Simulation summary

triclinic Mo1 S1 Se1 Te2 W1 (P1, #1), substitutional tin on the molybdenum site (site 2 of 2), 1 in every 4 substituted / optB88-vdW (remark: doubtful: it includes the strain energy of another functional's geometry) / substitution energy E_sub 3.63 eV
tetragonal Ga1 Ni2 Zn1(110) (P4/mmm, #123), d_slab = 6.1 Å / GGA-PBE / calculated VBM–CBM gap 0.00 eV
rhombohedral Cd1 S2 Zn1 (R3m, #160), substitutional gallium on the zinc site, 1 in every 7 substituted / GGA-PBEsol / unit cell dimension a 3.975 Å / c-axis length 19.55 Å / ⟨d⟩ from the doped site to its 4 NNs 2.429 Å / atomic volume change ΔΩ/Ω0 1.586 %
3R-MoSe2 (R3m), sheet, 1 layer / HSE06@PBE (remark: doubtful: the step to a band edge, which was taken from another method's bands, may not hold here) / EA 3.49 eV
orthorhombic Br1 Cl3 Cs2 I2 Pb2 (Pmmm, #47) / GGA-PBEsol / electron effective mass m* 0.16 m_0
orthorhombic As1 Ga1 In2 Sb2 (Pmn2₁, #31), substitutional phosphorus on the arsenic site, 1 in every 4 substituted / PET-MAD-S 1.6 (machine-learned potential) / substitution energy E_sub 0.08 eV
S3 Sb4 Te3, atomically thin sheet / GGA-PBE (remark: doubtful) / EA 4.19 eV
tetragonal Al4 Co2 Ni1 Pt1(110) (P4/mmm, #123), d_slab = 8.0 Å / PET-OMat-S (machine-learned potential) / E_surf 1.72 J/m²
monoclinic Hf1 Se2 Te2 Ti1 (P2/m, #10), substitutional bismuth on the selenium site, 1 in every 8 substituted / optB88-vdW / D(E) averaged from about 0.4 eV below to about 0.4 eV above EF 0.444 states/eV per atom
trigonal Al2 As3 B1(112̄0) (P3m1, #156), d_slab = 5.7 Å / HSE06@PBE (remark: doubtful: the step to a band edge, which was taken from another method's bands, may not hold here) / EA 4.22 eV
trigonal Ga1 H1 Si1 Sr1(112̄0) (P3m1, #156), d_slab = 8.4 Å / GGA-PBEsol / ionisation energy 3.92 eV
zinc-blende GaSb(110) (F4̄3m, #216), d_slab = 17.3 Å / rVV10 / EA 4.20 eV; vs experimental value: electron affinity 4.06 eV (single crystal, (110) face, photoelectric threshold minus gap)
cubic Al4 Cd1 O8 Zn1 (F4̄3m, #216) / GGA-PBE / direction-averaged optical dielectric constant 3.598 / isotropically averaged refractive index n(λ → ∞) 1.897 / Δn (ne − no) 0.000
Br4 I2 Sn1 Zn1, atomically thin sheet / GGA-PBEsol / EA 5.04 eV
hexagonal Hf1 N2 Zr1 (P6̄m2, #187) / vdW-DF-C09 (remark: doubtful: it includes the strain energy of another functional's geometry) / E_form -2.20 eV per atom
orthorhombic Hf1 O8 Ti1 W2(010) (Cmmm, #65), d_slab = 10.3 Å / r²SCAN / E_vac − EF 4.72 eV